DFT results

tetragonal SiS2 [I-42d, No. 122], Re_Si center, 1 out of 8 | LAK | computed gap between filled and empty levels 1.161 eV
monoclinic BaMoO4 [C2/c, No. 15], Ca_Mo center, 1 out of 4 | B3LYP | computed gap between filled and empty levels 2.919 eV | net spin moment of the cell 4 μB | largest spin moment on one atom 0.740 μB
tetragonal Ti4PdS8 [I-4m2, No. 119], neutral V_S center (3-fold site), supercell size: 26 atoms | HSE06 | computed gap between filled and empty levels 0.000 eV
sillimanite (Al2SiO5), Ni_Al center (6-fold site), 1 out of 8 | HSE06 | computed gap between filled and empty levels 2.767 eV | net spin moment of the cell 1 μB | largest spin moment on one atom 0.922 μB
Ge5Si [C2/m], P substituting for Si, 1 in 6 | PBEsol | computed gap between filled and empty levels 0.000 eV
tetragonal Cs2NiCl5 [I4mm, No. 107], neutral V_Cl center (site 1 of 2), supercell size: 32 atoms | HSE06 | computed gap between filled and empty levels 1.016 eV | net spin moment of the cell 3 μB | largest spin moment on one atom 0.994 μB
triclinic Cd2Hg2STe3 [P1, No. 1] | r²SCAN | computed gap between filled and empty levels 0.000 eV
monoclinic InGa4Al3N8 [Cm, No. 8], Mg_Al center (site 3 of 3), 1 out of 9 | DD-r²SCANH | computed gap between filled and empty levels 0.000 eV